DFT results

Within HISS, In at the Al position in hexagonal Al2Ag3La (P6/mmm) (on 1 of 12 sublattice sites) is found to have an average DOS within approximately ±0.4 eV of the Fermi level of 0.438 states/eV per atom.

Within LDA, a neutral Zr-on-Ti antisite in orthorhombic TiZrAs2Te2 (Imm2) (calculated in a cell of 30 atoms) is found to have an average DOS within approximately ±0.4 eV of the Fermi level of 0.221 states/eV per atom.

Within r2SCAN, Cd at the Cu position in tetragonal CuCa2N2 (I4/mmm) (on 1 of 9 sublattice sites) is found to have an average DOS within approximately ±0.4 eV of the Fermi level of 0.565 states/eV per atom.

Within r2SCAN, Ge substituting for Al (2-fold site) in RhAl5 (I4/mcm) (1 in 20) is found to have an average DOS within approximately ±0.4 eV of the Fermi level of 0.262 states/eV per atom.

Within PBEsol, monoclinic ZnRhCa (C2/m) (remark: doubtful: it relaxed to a cell whose proportions differ from the given one's by over 8%) is found to have an average DOS within approximately ±0.4 eV of the Fermi level of 0.569 states/eV per atom.

Within r2SCAN+D3(BJ), Cl at the Te position in hexagonal Nb2Se3Te (P-6m2) (on 1 of 6 sublattice sites) is found to have an average DOS within approximately ±0.4 eV of the Fermi level of 0.726 states/eV per atom.

Within HISS, O substituting for N (site 1 of 2) in Hf4SiN3 (P63/mmc) (1 in 18) (remark: doubtful: the k-mesh, or the interpolation on it, may be too coarse) is found to have an average DOS within approximately ±0.4 eV of the Fermi level of 0.304 states/eV per atom.

Within PBEsol, a neutral vacancy on the F sublattice in cubic AgF3 (Im-3) (calculated in a cell of 32 atoms) is found to have an average DOS within approximately ±0.4 eV of the Fermi level of 0.317 states/eV per atom.

Within TASK, a neutral vacancy on the Ti sublattice (site 2 of 3) in orthorhombic VTi6ZrN4 (Amm2) (calculated in a cell of 24 atoms) is found to have an average DOS within approximately ±0.4 eV of the Fermi level of 0.504 states/eV per atom.

A neutral Rh vacancy in RuRh4 (C2/m) (30-atom cell) was studied in PBEsol, where its average DOS within approximately ±0.4 eV of the Fermi level equals 1.224 states/eV per atom.

monoclinic Fe2Y3Ge7 (P2/m) was studied in r2SCAN+rVV10, where its average DOS within approximately ±0.4 eV of the Fermi level equals 0.536 states/eV per atom.

Ge substituting for Si in TiRuSi (Pnma) (1 in 8) was studied in HSE06, where its average DOS within approximately ±0.4 eV of the Fermi level equals 0.194 states/eV per atom.